Calculated properties

When a sheet of Ga2TeSe (space group R3m) (2 layers) is calculated with PBEsol+D3, the cleavage energy is 0.34 J/m².